DFT results

HSE06+D3 run on Hf2SnSSe5 (Cm), sheet, 2L finished: computed electronic band gap = 0.93 eV